DFT results

Calculations on SrPbCu2O4 (Imm2) with r2SCAN yield a largest atomic magnetic moment of 0.46 Bohr magnetons, a volume magnetization μ_0M of 0.00 T and an energy change from FM to the most stable non-FM ordering of -37 meV per magnetic atom.
Calculations on UHfTa2C4 (P63/mmc) with PBE yield a largest atomic magnetic moment of 0.56 Bohr magnetons, a volume magnetization μ_0M of 0.09 T, an abs((N_↑ − N_↓)/(N_↑ + N_↓)) at E_F of 37 % and an energy change from FM to the most stable non-FM ordering of 3 meV per magnetic atom.
Calculations on LaPd3Si2 (Imma, no. 74) with r2SCAN yield a largest atomic magnetic moment of 0.10 Bohr magnetons, a volume magnetization μ_0M of 0.03 T, an abs((N_↑ − N_↓)/(N_↑ + N_↓)) at E_F of 1 % and an energy change from FM to the most stable non-FM ordering of 10 meV per magnetic atom.
With r²SCAN+rVV10, we obtain for Cl6GdNaSr (P3, no. 143) (remark: the magnetic order is undecided) a largest atomic magnetic moment of 6.99 Bohr magnetons, a volume magnetization μ_0M of 0.39 T and an energy change from FM to the most stable non-FM ordering of 0.0 meV per magnetic atom.
Calculations on Bi4MnTe4 (R-3m, no. 166) with r²SCAN+rVV10 yield a largest atomic magnetic moment of 4.47 Bohr magnetons, a volume magnetization μ_0M of 0.00 T, an abs((N_↑ − N_↓)/(N_↑ + N_↓)) at E_F of 0.0 % and an energy change from FM to the most stable non-FM ordering of -1 meV per magnetic atom.
Calculations on AsCrMn (P4/nmm, no. 129) with r²SCAN+rVV10 yield a largest atomic magnetic moment of 3.95 Bohr magnetons, a volume magnetization μ_0M of 0.00 T, an abs((N_↑ − N_↓)/(N_↑ + N_↓)) at E_F of 0.0 % and an energy change from FM to the most stable non-FM ordering of -222 meV per magnetic atom. Experimentally, it has an ordered moment of 3.14 μB (Cu2Sb type, for Mn, M(II) site, mainly Mn).
With r²SCAN+U, we obtain for F5NbOV (I4mm, no. 107) a largest atomic magnetic moment of 2.08 Bohr magnetons, a volume magnetization μ_0M of 0.00 T and an energy change from FM to the most stable non-FM ordering of -11 meV per magnetic atom.
With r²SCAN+U, we obtain for O5UW (P222_1, no. 17) (remark: the magnetic order is undecided) a largest atomic magnetic moment of 0.99 Bohr magnetons, a volume magnetization μ_0M of 0.06 T and an energy change from FM to the most stable non-FM ordering of -11 meV per magnetic atom.
With r2SCAN, we obtain for CeNb2O6 (Cmmm, no. 65) (remark: the magnetic order is undecided) a largest atomic magnetic moment of 0.90 Bohr magnetons, a volume magnetization μ_0M of 0.03 T, an abs((N_↑ − N_↓)/(N_↑ + N_↓)) at E_F of 23 % and an energy change from FM to the most stable non-FM ordering of 2 meV per magnetic atom.
Calculations on IMn2P (P-3m1, no. 164) with r2SCAN yield a largest atomic magnetic moment of 4.31 Bohr magnetons, a volume magnetization μ_0M of 0.00 T and an energy change from FM to the most stable non-FM ordering of -331 meV per magnetic atom.
Calculations on Co6IrPd (Fm-3m, no. 225) with r2SCAN yield a largest atomic magnetic moment of 2.12 Bohr magnetons, a volume magnetization μ_0M of 1.59 T, an abs((N_↑ − N_↓)/(N_↑ + N_↓)) at E_F of 57 % and an energy change from FM to the most stable non-FM ordering of 153 meV per magnetic atom.
Calculations on CoO6ReSr2 (I4/m, no. 87) with PBE yield a largest atomic magnetic moment of 2.30 Bohr magnetons, a volume magnetization μ_0M of 0.00 T and an energy change from FM to the most stable non-FM ordering of -56 meV per magnetic atom.
With r2SCAN, we obtain for Al3EuIr (I4mm, no. 107) a largest atomic magnetic moment of 6.74 Bohr magnetons, a volume magnetization μ_0M of 0.00 T, an abs((N_↑ − N_↓)/(N_↑ + N_↓)) at E_F of 0.0 % and an energy change from FM to the most stable non-FM ordering of -20 meV per magnetic atom.
With r2SCAN, we obtain for Ba4Ga5Zn3 (P-6m2, no. 187) a largest atomic magnetic moment of 0.05 Bohr magnetons, a volume magnetization μ_0M of 0.02 T, an abs((N_↑ − N_↓)/(N_↑ + N_↓)) at E_F of 38 % and an energy change from FM to the most stable non-FM ordering of 5 meV per magnetic atom.
With r2SCAN, we obtain for AgFeF4 (R-3) a largest atomic magnetic moment of 3.99 Bohr magnetons, a volume magnetization μ_0M of 0.00 T and an energy change from FM to the most stable non-FM ordering of -124 meV per magnetic atom.
Calculations on AlEuPtSn (Cmc2_1, no. 36) with r2SCAN yield a largest atomic magnetic moment of 6.80 Bohr magnetons, a volume magnetization μ_0M of 0.92 T, an abs((N_↑ − N_↓)/(N_↑ + N_↓)) at E_F of 39 % and an energy change from FM to the most stable non-FM ordering of 0.0 meV per magnetic atom.
Calculations on Li2MnO2 (P-3m1, no. 164) with r2SCAN yield a largest atomic magnetic moment of 4.22 Bohr magnetons, a volume magnetization μ_0M of 0.00 T and an energy change from FM to the most stable non-FM ordering of -32 meV per magnetic atom.
With PBE, we obtain for RhH (Fm-3m) a largest atomic magnetic moment of 0.37 Bohr magnetons, a volume magnetization μ_0M of 0.31 T, an abs((N_↑ − N_↓)/(N_↑ + N_↓)) at E_F of 9 % and an energy change from FM to the most stable non-FM ordering of 4 meV per magnetic atom.
With r2SCAN, we obtain for CdMn3Te4 (P-4m2) a largest atomic magnetic moment of 4.37 Bohr magnetons, a volume magnetization μ_0M of 0.00 T and an energy change from FM to the most stable non-FM ordering of -83 meV per magnetic atom.
Calculations on Co7Hf2 (Fmmm, no. 69) with r2SCAN yield a largest atomic magnetic moment of 1.76 Bohr magnetons, a volume magnetization μ_0M of 0.98 T, an abs((N_↑ − N_↓)/(N_↑ + N_↓)) at E_F of 58 % and an energy change from FM to the most stable non-FM ordering of 59 meV per magnetic atom.
With r2SCAN, we obtain for B2GdIr2 (I4/mmm, no. 139) a largest atomic magnetic moment of 7.07 Bohr magnetons, a volume magnetization μ_0M of 1.16 T, an abs((N_↑ − N_↓)/(N_↑ + N_↓)) at E_F of 5 % and an energy change from FM to the most stable non-FM ordering of 2 meV per magnetic atom.
With PBEsol, we obtain for CoMnSe2 (I-42d, no. 122) a largest atomic magnetic moment of 3.59 Bohr magnetons, a volume magnetization μ_0M of 0.29 T and an abs((N_↑ − N_↓)/(N_↑ + N_↓)) at E_F of 100 %.
With r2SCAN, we obtain for CoCrN2 (Pna2_1, no. 33) a largest atomic magnetic moment of 2.18 Bohr magnetons, a volume magnetization μ_0M of 0.27 T, an abs((N_↑ − N_↓)/(N_↑ + N_↓)) at E_F of 100 % and an energy change from FM to the most stable non-FM ordering of -173 meV per magnetic atom.
Calculations on GaGdI (P-3m1, no. 164) with r²SCAN+rVV10 yield a largest atomic magnetic moment of 7.11 Bohr magnetons, a volume magnetization μ_0M of 0.00 T, an abs((N_↑ − N_↓)/(N_↑ + N_↓)) at E_F of 0.0 % and an energy change from FM to the most stable non-FM ordering of -13 meV per magnetic atom.
With r²SCAN+U, we obtain for MoO7P2 (P2_1, no. 4) a largest atomic magnetic moment of 1.14 Bohr magnetons, a volume magnetization μ_0M of 0.17 T and an energy change from FM to the most stable non-FM ordering of 1 meV per magnetic atom.
With r²SCAN+U, we obtain for F3Fe (Amm2, no. 38) a largest atomic magnetic moment of 4.09 Bohr magnetons. Experiment gives F3Fe (pyrochlore, Fd-3m) an ordered moment of 3.32 μB (for Fe, neutron diffraction).
With r²SCAN+U, we obtain for MgCrO2 (Pmna) a largest atomic magnetic moment of 2.95 Bohr magnetons, a volume magnetization μ_0M of 0.00 T and an energy change from FM to the most stable non-FM ordering of -40 meV per magnetic atom.
Calculations on CrO4V (Cc, no. 9) with HSE06+D3 yield a largest atomic magnetic moment of 2.38 Bohr magnetons, a volume magnetization μ_0M of 0.59 T and an energy change from FM to the most stable non-FM ordering of 2 meV per magnetic atom. Experiment gives CrO4V (CrO4V type, Cmcm) an ordered moment of 2.1 μB (for Cr, neutron diffraction).
Calculations on Ac2Al2CoO7 (P-42_1m, no. 113) with r²SCAN+U yield a largest atomic magnetic moment of 2.50 Bohr magnetons, a volume magnetization μ_0M of 0.00 T and an energy change from FM to the most stable non-FM ordering of -2 meV per magnetic atom.
With PBE, we obtain for CuFeO4Rb2 (I-4, no. 82) a largest atomic magnetic moment of 2.35 Bohr magnetons, a volume magnetization μ_0M of 0.26 T, an abs((N_↑ − N_↓)/(N_↑ + N_↓)) at E_F of 100 % and an energy change from FM to the most stable non-FM ordering of 67 meV per magnetic atom.
Calculations on Fe7Re4Ti2 (R-3m, no. 166) with LDA (remark: the magnetic order is undecided) yield a largest atomic magnetic moment of 0.60 Bohr magnetons, a volume magnetization μ_0M of 0.28 T, an abs((N_↑ − N_↓)/(N_↑ + N_↓)) at E_F of 43 % and an energy change from FM to the most stable non-FM ordering of 3 meV per magnetic atom.
Calculations on LiMn6In2Ga2Sn2 (Amm2) with r2SCAN yield a largest atomic magnetic moment of 3.55 Bohr magnetons, a volume magnetization μ_0M of 0.00 T, an abs((N_↑ − N_↓)/(N_↑ + N_↓)) at E_F of 0.0 % and an energy change from FM to the most stable non-FM ordering of -63 meV per magnetic atom.